First-principles data

Q: What does CCSD(T)//ωB97X-D3(BJ) give for the gas-phase dissociative ionization e⁻ + TaOF → TaO + F⁺ + 2 e⁻ (remark: not checked against measurements)?
A: The 0 K thermochemical threshold energy is 23.17 eV.

Q: What does B2GP-PLYP-D3(BJ)//ωB97X-D3(BJ) give for the gas-phase ion-pair formation e⁻ + EtCOOH → CH2C(O)OH⁻ + CH3⁺ + e⁻ (parent molecule: propionic acid) (remark: not checked against measurements)?
A: The 0 K thermochemical threshold energy is 11.65 eV.

Task: estimate the ωB97M-V//ωB97X-D3(BJ) result for the F-loss channel forming YCl2⁻ in DEA to gaseous YFCl2 (remark: not checked against measurements).
Answer: 0 K thermochemical threshold energy 5.24 eV

Task: estimate the B2GP-PLYP-D3(BJ)//ωB97X-D3(BJ) result for the electron-induced ion-pair dissociation of gaseous ZnCl(O2CH) into the ZnCl⁻ anion and a rearranged O2CH⁺ cation (remark: not checked against measurements).
Answer: 0 K thermochemical threshold energy 9.78 eV

Q: What does CCSD(T)//ωB97X-D3(BJ) give for the gas-phase dissociative electron attachment e⁻ + SnMe3(vinyl) → SnMe2(vinyl)⁻ + CH3 (remark: not checked against measurements)?
A: The 0 K thermochemical threshold energy is 1.23 eV.

Task: estimate the ωB97M-V//ωB97X-D3(BJ) result for the gas-phase DEA reaction SiHBr + e⁻ → SiH + Br⁻ (remark: not checked against measurements).
Answer: 0 K thermochemical threshold energy 0.52 eV

Q: What does B2GP-PLYP-D3(BJ)//ωB97X-D3(BJ) give for the O-loss channel forming MnO⁻ in DEA to gaseous MnO2 (remark: not checked against measurements; spin-contaminated)?
A: The 0 K thermochemical threshold energy is 2.74 eV.

Q: What does B2GP-PLYP-D3(BJ)//ωB97X-D3(BJ) give for the gas-phase electron-impact dissociative ionization e + CHI2 → CHI⁺ + I + 2e (remark: not checked against measurements)?
A: The 0 K thermochemical threshold energy is 11.01 eV.

Q: What does B2GP-PLYP-D3(BJ)//ωB97X-D3(BJ) give for the gas-phase dissociative electron attachment e⁻ + Hf(NH2)(NMe2)3 → Hf(NH2)(NMe2)2 + NMe2⁻ (remark: not checked against measurements)?
A: The 0 K thermochemical threshold energy is 3.69 eV.

Task: estimate the PBE0-D3(BJ)//ωB97X-D3(BJ) result for the gas-phase DEA reaction NH2Cl + e⁻ → NH2 + Cl⁻ (remark: not checked against measurements).
Answer: 0 K thermochemical threshold energy -0.96 eV

Q: What does B2GP-PLYP-D3(BJ)//ωB97X-D3(BJ) give for the gas-phase ion-pair formation e⁻ + Si(OMe)2(OEt) → Si(OMe)2⁺ + OEt⁻ + e⁻ (remark: not checked against measurements)?
A: The 0 K thermochemical threshold energy is 9.66 eV.

Q: What does PBE0-D3(BJ)//ωB97X-D3(BJ) give for the gas-phase dissociative electron attachment e⁻ + AlH2(SiMe3) → AlH2 + SiMe3⁻ (remark: not checked against measurements)?
A: The 0 K thermochemical threshold energy is 2.08 eV.

Task: estimate the CCSD(T)//ωB97X-D3(BJ) result for the gas-phase dissociative ionization e⁻ + AsH2(OEt) → AsH(OEt) + H⁺ + 2 e⁻ (remark: not checked against measurements).
Answer: 0 K thermochemical threshold energy 16.60 eV

Q: What does B2GP-PLYP-D3(BJ)//ωB97X-D3(BJ) give for the gas-phase dissociative electron attachment e⁻ + MoO2MeCl → MoO2Me + Cl⁻ (remark: not checked against measurements)?
A: The 0 K thermochemical threshold energy is 1.14 eV.

Q: What does ωB97M-V//ωB97X-D3(BJ) give for the gas-phase dissociative ionization e⁻ + GaMe2(NHMe) → GaMe2 + NHMe⁺ (rearranged) + 2 e⁻ (remark: not checked against measurements)?
A: The 0 K thermochemical threshold energy is 9.60 eV.

Q: What does ωB97M-V//ωB97X-D3(BJ) give for the gas-phase dissociative ionization e⁻ + GeH2(GeH3) → GeH2 + GeH3⁺ + 2 e⁻ (remark: not checked against measurements)?
A: The 0 K thermochemical threshold energy is 9.70 eV.

Q: What does PBE0-D3(BJ)//ωB97X-D3(BJ) give for the gas-phase dissociative electron attachment e⁻ + Ta(OEt) → Ta + OEt⁻ (remark: not checked against measurements; includes a large, rough spin-orbit shift; an atom's spin-orbit lowering may be too small)?
A: The 0 K thermochemical threshold energy is 2.80 eV.

Task: estimate the B2GP-PLYP-D3(BJ)//ωB97X-D3(BJ) result for the gas-phase dissociative ionization e⁻ + InEt2Cl → InEtCl⁺ + C2H5 + 2 e⁻ (remark: not checked against measurements).
Answer: 0 K thermochemical threshold energy 9.14 eV

Task: estimate the r2SCAN-D4//ωB97X-D3(BJ) result for the gas-phase dissociative ionization e⁻ + HfEt(NMe2) → Hf(NMe2) + C2H5⁺ + 2 e⁻ (remark: not checked against measurements; the spin-orbit correction may lower a closed shell slightly too much).
Answer: 0 K thermochemical threshold energy 10.97 eV

Q: What does B2GP-PLYP-D3(BJ)//ωB97X-D3(BJ) give for the O-loss channel forming CF3⁻ in DEA to gaseous CF3O (parent molecule: trifluoromethoxy radical) (remark: not checked against measurements)?
A: The 0 K thermochemical threshold energy is 2.40 eV.

Task: estimate the ωB97M-V//ωB97X-D3(BJ) result for the gas-phase ion-pair formation e⁻ + GeMe3Br → GeMe3⁺ + Br⁻ + e⁻ (remark: not checked against measurements).
Answer: 0 K thermochemical threshold energy 6.82 eV

Q: What does r2SCAN-D4//ωB97X-D3(BJ) give for the gas-phase dissociative electron attachment e⁻ + ZrCp(NMe2) → ZrCp⁻ + NMe2 (remark: not checked against measurements)?
A: The 0 K thermochemical threshold energy is 2.96 eV.

Task: estimate the PBE0-D3(BJ)//ωB97X-D3(BJ) result for the gas-phase DEA reaction BO(OH) + e⁻ → B(OH) + O⁻ (remark: not checked against measurements).
Answer: 0 K thermochemical threshold energy 6.34 eV

Task: estimate the ωB97M-V//ωB97X-D3(BJ) result for the gas-phase dissociative ionization e⁻ + Ni(C2Me2)(CO)3 → Ni(CO)3⁺ + MeC≡CMe + 2 e⁻ (C2Me2: 2-butyne) (remark: not checked against measurements; far from the other functionals; the double hybrid and the other functionals disagree).
Answer: 0 K thermochemical threshold energy 8.10 eV

Task: estimate the r2SCAN-D4//ωB97X-D3(BJ) result for the gas-phase dissociative electron attachment e⁻ + SnCl3(NHMe) → SnCl2(NHMe)⁻ + Cl (remark: not checked against measurements).
Answer: 0 K thermochemical threshold energy 0.24 eV

Q: What does B2GP-PLYP-D3(BJ)//ωB97X-D3(BJ) give for the gas-phase dissociative electron attachment e⁻ + ZnMe(iBu) → Zn(iBu)⁻ + CH3 (remark: not checked against measurements)?
A: The 0 K thermochemical threshold energy is 2.30 eV.

Q: What does B2GP-PLYP-D3(BJ)//ωB97X-D3(BJ) give for the reaction TaF3Cl(g) + e⁻ → TaF3⁺(g) + Cl⁻(g) + e⁻ (remark: not checked against measurements)?
A: The 0 K thermochemical threshold energy is 8.81 eV.

Task: estimate the r2SCAN-D4//ωB97X-D3(BJ) result for the gas-phase ion-pair formation e⁻ + MoO(acac) → MoO⁺ + acac⁻ + e⁻ (acac: acetylacetonato) (remark: not checked against measurements; a ground state's spin is unsure).
Answer: 0 K thermochemical threshold energy 9.99 eV

Q: What does B2GP-PLYP-D3(BJ)//ωB97X-D3(BJ) give for the gas-phase dissociative ionization e⁻ + TaEtCl3 → TaCl3 + C2H5⁺ + 2 e⁻ (remark: not checked against measurements; a ground state's spin is unsure)?
A: The 0 K thermochemical threshold energy is 10.84 eV.

Q: What does PBE0-D3(BJ)//ωB97X-D3(BJ) give for the O-loss channel forming CBr⁻ in DEA to gaseous COBr (remark: not checked against measurements)?
A: The 0 K thermochemical threshold energy is 6.03 eV.

Q: What does ωB97M-V//ωB97X-D3(BJ) give for the gas-phase dissociative electron attachment e⁻ + TaEtCl2 → TaEtCl + Cl⁻ (remark: not checked against measurements; a ground state's spin is unsure)?
A: The 0 K thermochemical threshold energy is 1.08 eV.

Q: What does r2SCAN-D4//ωB97X-D3(BJ) give for the gas-phase ion-pair formation e⁻ + SiF2(OMe) → SiF2⁻ + OCH3⁺ (rearranged) + e⁻ (remark: not checked against measurements)?
A: The 0 K thermochemical threshold energy is 9.91 eV.